Calculated properties

Within rev-vdW-DF2, rhombohedral TiWZr₃C₅ in R3m, No. 160 (remark: doubtful: it includes the strain energy of another functional's geometry) is found to have an E_form of -0.79 eV per atom.